First-principles data

[DFT-PBE] Ta3Ru5B2 [P4/mbm], -3.6% uniaxial strain along [110]: volume per atom = 13 Å³/atom
[DFT-r2SCAN] ordered Hf0.5Ti1.5NbN3 [No. 156], at a pressure of 4 GPa: volume per atom = 10 Å³/atom